Calculated properties

When the AgNbO₃/KTa₀.₅Nb₀.₅O₃ heterojunction (substrate: AgNbO₃(001)) is calculated with a dielectric-dependent hybrid + spin-orbit coupling (remark: this method failed a lab check: barrier for electrons), the Ec(KTa₀.₅Nb₀.₅O₃) - Ec(AgNbO₃) is 0.222 eV. We ran HSE06 + spin-orbit coupling on the AlGaN (Al content 50%)/AlGaN (Al content 31.25%) heterojunction (substrate: Al₀.₅Ga₀.₅N(0001)) and found that its Ec(Al₀.₃₁₂₅Ga₀.₆₈₇₅N) - Ec(Al₀.₅Ga₀.₅N) is -0.227 eV, its calculated bandgap of Al₀.₅Ga₀.₅N is 4.297 eV and its calculated bandgap of Al₀.₃₁₂₅Ga₀.₆₈₇₅N is 3.907 eV. We ran HSE06 + spin-orbit coupling on the ZnCdSe (Zn content 18.75%)/Zn₀.₇₅Cd₀.₂₅Se₀.₁₈₇₅Te₀.₈₁₂₅ heterojunction (substrate: Zn₀.₁₈₇₅Cd₀.₈₁₂₅Se(001)) and found that its Ec(Zn₀.₇₅Cd₀.₂₅Se₀.₁₈₇₅Te₀.₈₁₂₅) - Ec(Zn₀.₁₈₇₅Cd₀.₈₁₂₅Se) is 0.918 eV, its Ev(Zn₀.₁₈₇₅Cd₀.₈₁₂₅Se) - Ev(Zn₀.₇₅Cd₀.₂₅Se₀.₁₈₇₅Te₀.₈₁₂₅) is -0.796 eV, its calculated bandgap of Zn₀.₁₈₇₅Cd₀.₈₁₂₅Se is 1.498 eV and its calculated bandgap of Zn₀.₇₅Cd₀.₂₅Se₀.₁₈₇₅Te₀.₈₁₂₅ is 1.620 eV. When the In₀.₆₂₅Al₀.₃₇₅As₀.₅₆₂₅P₀.₄₃₇₅/In₀.₇₅Ga₀.₂₅As₀.₃₇₅P₀.₆₂₅ heterojunction (substrate: InP₀.₉₃₇₅Sb₀.₀₆₂₅(001)) is calculated with HSE06 + spin-orbit coupling, the Ec(In₀.₇₅Ga₀.₂₅As₀.₃₇₅P₀.₆₂₅) - Ec(In₀.₆₂₅Al₀.₃₇₅As₀.₅₆₂₅P₀.₄₃₇₅) is -0.353 eV, the Ev(In₀.₆₂₅Al₀.₃₇₅As₀.₅₆₂₅P₀.₄₃₇₅) - Ev(In₀.₇₅Ga₀.₂₅As₀.₃₇₅P₀.₆₂₅) is -0.123 eV, the calculated bandgap of In₀.₆₂₅Al₀.₃₇₅As₀.₅₆₂₅P₀.₄₃₇₅ is 1.440 eV and the calculated bandgap of In₀.₇₅Ga₀.₂₅As₀.₃₇₅P₀.₆₂₅ is 0.963 eV. When β-Ga2O3/β-Al0.75In0.25GaO3 on β-Ga2O3(−201) is calculated with a dielectric-dependent hybrid + spin-orbit coupling, the Ec(β-Al₀.₇₅In₀.₂₅GaO₃) - Ec(β-Ga₂O₃) is 0.544 eV, the calculated bandgap of β-Ga₂O₃ is 5.050 eV and the calculated bandgap of β-Al₀.₇₅In₀.₂₅GaO₃ is 5.527 eV. We ran a dielectric-dependent hybrid + spin-orbit coupling on the PbHfO₃/Ba₀.₅Ca₀.₅HfO₃ heterojunction (substrate: PrScO₃(001)) (remark: this method failed a lab check: barrier for electrons) and found that its Ec(Ba₀.₅Ca₀.₅HfO₃) - Ec(PbHfO₃) is 1.241 eV. We ran a dielectric-dependent hybrid + spin-orbit coupling on LaAl0.5Sc0.5O3/SrGeO3 on SrTiO3(001) (remark: this method failed a lab check: barrier for electrons) and found that its Ec(SrGeO₃) - Ec(LaAl₀.₅Sc₀.₅O₃) is -4.185 eV. When the CdSSe (Se content 93.75%)/CdMgSe (Cd content 68.75%) heterojunction (substrate: ZnTe(001)) is calculated with HSE06 + spin-orbit coupling, the Ec(Cd₀.₆₈₇₅Mg₀.₃₁₂₅Se) - Ec(CdS₀.₀₆₂₅Se₀.₉₃₇₅) is 0.349 eV, the Ev(CdS₀.₀₆₂₅Se₀.₉₃₇₅) - Ev(Cd₀.₆₈₇₅Mg₀.₃₁₂₅Se) is 0.175 eV, the calculated bandgap of CdS₀.₀₆₂₅Se₀.₉₃₇₅ is 1.413 eV and the calculated bandgap of Cd₀.₆₈₇₅Mg₀.₃₁₂₅Se is 1.937 eV. When the LaScO₃/Ba₀.₅Sr₀.₅Sn₀.₇₅Ge₀.₂₅O₃ heterojunction (substrate: LaScO₃(001)) is calculated with a dielectric-dependent hybrid + spin-orbit coupling (remark: this method failed a lab check: barrier for electrons), the Ec(Ba₀.₅Sr₀.₅Sn₀.₇₅Ge₀.₂₅O₃) - Ec(LaScO₃) is -3.433 eV. We ran HSE06 + spin-orbit coupling on the GaAs₀.₀₆₂₅P₀.₈₁₂₅Sb₀.₁₂₅/AlGaP (Al content 43.75%) heterojunction (substrate: In₀.₀₆₂₅Ga₀.₉₃₇₅P(001)) and found that its Ec(Al₀.₄₃₇₅Ga₀.₅₆₂₅P) - Ec(GaAs₀.₀₆₂₅P₀.₈₁₂₅Sb₀.₁₂₅) is -0.175 eV, its Ev(GaAs₀.₀₆₂₅P₀.₈₁₂₅Sb₀.₁₂₅) - Ev(Al₀.₄₃₇₅Ga₀.₅₆₂₅P) is 0.701 eV, its calculated bandgap of GaAs₀.₀₆₂₅P₀.₈₁₂₅Sb₀.₁₂₅ is 1.680 eV and its calculated bandgap of Al₀.₄₃₇₅Ga₀.₅₆₂₅P is 2.205 eV. We ran HSE06 + spin-orbit coupling on Si0.53125Ge0.46875/Si0.78125Ge0.125Sn0.09375 on Si(001) and found that its Ec(Si₀.₇₈₁₂₅Ge₀.₁₂₅Sn₀.₀₉₃₇₅) - Ec(Si₀.₅₃₁₂₅Ge₀.₄₆₈₇₅) is -0.147 eV, its Ev(Si₀.₅₃₁₂₅Ge₀.₄₆₈₇₅) - Ev(Si₀.₇₈₁₂₅Ge₀.₁₂₅Sn₀.₀₉₃₇₅) is -0.034 eV, its calculated bandgap of Si₀.₅₃₁₂₅Ge₀.₄₆₈₇₅ is 0.799 eV and its calculated bandgap of Si₀.₇₈₁₂₅Ge₀.₁₂₅Sn₀.₀₉₃₇₅ is 0.618 eV. We ran HSE06 + spin-orbit coupling on the GaAsSb (Sb content 87.5%)/In₀.₆₈₇₅Ga₀.₃₁₂₅As₀.₆₈₇₅Sb₀.₃₁₂₅ heterojunction (substrate: GaAs₀.₁₈₇₅Sb₀.₈₁₂₅(001)) and found that its Ec(In₀.₆₈₇₅Ga₀.₃₁₂₅As₀.₆₈₇₅Sb₀.₃₁₂₅) - Ec(GaAs₀.₁₂₅Sb₀.₈₇₅) is -0.633 eV, its Ev(GaAs₀.₁₂₅Sb₀.₈₇₅) - Ev(In₀.₆₈₇₅Ga₀.₃₁₂₅As₀.₆₈₇₅Sb₀.₃₁₂₅) is 0.229 eV, its calculated bandgap of GaAs₀.₁₂₅Sb₀.₈₇₅ is 0.594 eV and its calculated bandgap of In₀.₆₈₇₅Ga₀.₃₁₂₅As₀.₆₈₇₅Sb₀.₃₁₂₅ is 0.190 eV. When the AlGaSb (Al content 31.25%)/AlGaSb (Al content 75%) heterojunction (substrate: InAs(001)) is calculated with HSE06 + spin-orbit coupling, the Ec(Al₀.₇₅Ga₀.₂₅Sb) - Ec(Al₀.₃₁₂₅Ga₀.₆₈₇₅Sb) is 0.122 eV, the Ev(Al₀.₃₁₂₅Ga₀.₆₈₇₅Sb) - Ev(Al₀.₇₅Ga₀.₂₅Sb) is 0.195 eV, the calculated bandgap of Al₀.₃₁₂₅Ga₀.₆₈₇₅Sb is 0.996 eV and the calculated bandgap of Al₀.₇₅Ga₀.₂₅Sb is 1.313 eV. When the GaAsP (P content 18.75%)/In₀.₃₇₅Al₀.₀₆₂₅Ga₀.₅₆₂₅P heterojunction (substrate: GaAs(001)) is calculated with HSE06 + spin-orbit coupling, the Ec(In₀.₃₇₅Al₀.₀₆₂₅Ga₀.₅₆₂₅P) - Ec(GaAs₀.₈₁₂₅P₀.₁₈₇₅) is 0.194 eV, the Ev(GaAs₀.₈₁₂₅P₀.₁₈₇₅) - Ev(In₀.₃₇₅Al₀.₀₆₂₅Ga₀.₅₆₂₅P) is 0.396 eV, the calculated bandgap of GaAs₀.₈₁₂₅P₀.₁₈₇₅ is 1.459 eV and the calculated bandgap of In₀.₃₇₅Al₀.₀₆₂₅Ga₀.₅₆₂₅P is 2.049 eV. When SrZr0.25Ti0.75O3/CaTiO3 on NdGaO3(001) is calculated with a dielectric-dependent hybrid + spin-orbit coupling (remark: this method failed a lab check: barrier for electrons), the Ec(CaTiO₃) - Ec(SrZr₀.₂₅Ti₀.₇₅O₃) is 0.186 eV. When the ZnMgSe (Zn content 87.5%)/Hg₀.₃₁₂₅Zn₀.₆₈₇₅S₀.₁₂₅Se₀.₈₇₅ heterojunction (substrate: GaAs(001)) is calculated with HSE06 + spin-orbit coupling, the Ec(Hg₀.₃₁₂₅Zn₀.₆₈₇₅S₀.₁₂₅Se₀.₈₇₅) - Ec(Zn₀.₈₇₅Mg₀.₁₂₅Se) is -0.769 eV, the Ev(Zn₀.₈₇₅Mg₀.₁₂₅Se) - Ev(Hg₀.₃₁₂₅Zn₀.₆₈₇₅S₀.₁₂₅Se₀.₈₇₅) is -0.319 eV, the calculated bandgap of Zn₀.₈₇₅Mg₀.₁₂₅Se is 2.418 eV and the calculated bandgap of Hg₀.₃₁₂₅Zn₀.₆₈₇₅S₀.₁₂₅Se₀.₈₇₅ is 1.330 eV. When the AlAs/GaAsSb (Sb content 18.75%) heterojunction (substrate: GaAs₀.₈₁₂₅Sb₀.₁₈₇₅(001)) is calculated with HSE06 + spin-orbit coupling, the Ec(GaAs₀.₈₁₂₅Sb₀.₁₈₇₅) - Ec(AlAs) is -0.184 eV, the Ev(AlAs) - Ev(GaAs₀.₈₁₂₅Sb₀.₁₈₇₅) is -0.766 eV, the calculated bandgap of AlAs is 1.885 eV and the calculated bandgap of GaAs₀.₈₁₂₅Sb₀.₁₈₇₅ is 0.935 eV. When the AlGaN (Al content 87.5%)/InGaN (In content 18.75%) heterojunction (substrate: GaN(0001)) is calculated with HSE06 + spin-orbit coupling, the Ec(In₀.₁₈₇₅Ga₀.₈₁₂₅N) - Ec(Al₀.₈₇₅Ga₀.₁₂₅N) is -1.656 eV, the calculated bandgap of Al₀.₈₇₅Ga₀.₁₂₅N is 4.799 eV and the calculated bandgap of In₀.₁₈₇₅Ga₀.₈₁₂₅N is 2.385 eV. We ran HSE06 + spin-orbit coupling on the Al₀.₈₁₂₅Ga₀.₁₈₇₅P₀.₇₅Sb₀.₂₅/AlGaAs (Al content 87.5%) heterojunction (substrate: GaAs(001)) and found that its Ec(Al₀.₈₇₅Ga₀.₁₂₅As) - Ec(Al₀.₈₁₂₅Ga₀.₁₈₇₅P₀.₇₅Sb₀.₂₅) is 0.206 eV, its Ev(Al₀.₈₁₂₅Ga₀.₁₈₇₅P₀.₇₅Sb₀.₂₅) - Ev(Al₀.₈₇₅Ga₀.₁₂₅As) is 0.232 eV, its calculated bandgap of Al₀.₈₁₂₅Ga₀.₁₈₇₅P₀.₇₅Sb₀.₂₅ is 1.527 eV and its calculated bandgap of Al₀.₈₇₅Ga₀.₁₂₅As is 1.965 eV. When the ZnSTe (Te content 87.5%)/MgSeTe (Te content 31.25%) heterojunction (substrate: GaSb(110)) is calculated with HSE06 + spin-orbit coupling, the Ec(MgSe₀.₆₈₇₅Te₀.₃₁₂₅) - Ec(ZnS₀.₁₂₅Te₀.₈₇₅) is 0.065 eV, the Ev(ZnS₀.₁₂₅Te₀.₈₇₅) - Ev(MgSe₀.₆₈₇₅Te₀.₃₁₂₅) is 1.054 eV, the calculated bandgap of ZnS₀.₁₂₅Te₀.₈₇₅ is 1.704 eV and the calculated bandgap of MgSe₀.₆₈₇₅Te₀.₃₁₂₅ is 2.824 eV. We ran HSE06 + spin-orbit coupling on the GaAsP (P content 25%)/AlAs heterojunction (substrate: AlAs(001)) and found that its Ec(AlAs) - Ec(GaAs₀.₇₅P₀.₂₅) is -0.010 eV, its Ev(GaAs₀.₇₅P₀.₂₅) - Ev(AlAs) is 0.535 eV, its calculated bandgap of GaAs₀.₇₅P₀.₂₅ is 1.468 eV and its calculated bandgap of AlAs is 1.992 eV. We ran HSE06 + spin-orbit coupling on In0.5625Al0.4375Sb/InAs0.75Sb0.25 on In0.5Ga0.5Sb(001) (remark: a layer has next to no gap) and found that its Ec(InAs₀.₇₅Sb₀.₂₅) - Ec(In₀.₅₆₂₅Al₀.₄₃₇₅Sb) is -1.138 eV, its Ev(In₀.₅₆₂₅Al₀.₄₃₇₅Sb) - Ev(InAs₀.₇₅Sb₀.₂₅) is 0.125 eV, its calculated bandgap of In₀.₅₆₂₅Al₀.₄₃₇₅Sb is 0.900 eV and its calculated bandgap of InAs₀.₇₅Sb₀.₂₅ is -0.112 eV. We ran HSE06 + spin-orbit coupling on InAs/In0.625Ga0.375As0.5Sb0.5 on GaSb(001) and found that its Ec(In₀.₆₂₅Ga₀.₃₇₅As₀.₅Sb₀.₅) - Ec(InAs) is 0.367 eV, its Ev(InAs) - Ev(In₀.₆₂₅Ga₀.₃₇₅As₀.₅Sb₀.₅) is -0.379 eV, its calculated bandgap of InAs is 0.263 eV and its calculated bandgap of In₀.₆₂₅Ga₀.₃₇₅As₀.₅Sb₀.₅ is 0.251 eV. We ran HSE06 + spin-orbit coupling on the GaAs/In₀.₁₈₇₅Ga₀.₈₁₂₅As₀.₃₁₂₅P₀.₆₈₇₅ heterojunction (substrate: GaAs(110)) and found that its Ec(In₀.₁₈₇₅Ga₀.₈₁₂₅As₀.₃₁₂₅P₀.₆₈₇₅) - Ec(GaAs) is 0.130 eV, its Ev(GaAs) - Ev(In₀.₁₈₇₅Ga₀.₈₁₂₅As₀.₃₁₂₅P₀.₆₈₇₅) is 0.256 eV, its calculated bandgap of GaAs is 1.304 eV and its calculated bandgap of In₀.₁₈₇₅Ga₀.₈₁₂₅As₀.₃₁₂₅P₀.₆₈₇₅ is 1.690 eV.